Calculated properties

LaNi₂SiN (Cmcm) by hybrid DFT (HSE06) -> computed band gap 0.0 eV
Li3NbO4 (I4/mmm) by GW (G₀W₀@r²SCAN) -> computed smallest direct gap 2.865 eV